Calculated properties

Q: What does r2SCAN give for Al2B4N5P (P3m1) (remark: doubtful: the k-mesh, or the interpolation on it, may be too coarse)?
A: The DOS within ~0.4 eV of E_F is 0.157 states/eV per atom.